Computed values

With HSE06 hybrid DFT, we obtain for a fluorine–zinc defect pair (F_i–Zn_In) in bixbyite indium sesquioxide [Ia-3, No. 206] (charge -1, spin 1/2, on the In site with 6 O at a mean 2.18 Å, about C1 symmetry, nucleus: In with 6 O at 2.13 to 2.27 Å, 2.27 Å from the atom with the most spin) a NQCC of ¹¹⁵In of 94.2 MHz, an EFG asymmetry parameter η of 0.48, a ∫(ρ↑ − ρ↓) dV over the atom's Voronoi cell of -0.004 electrons, a local s-channel spin population (PAW-sphere projection) of -0.003 electrons and a p-projected spin magnetization within the atom's PAW sphere of -0.004 electrons.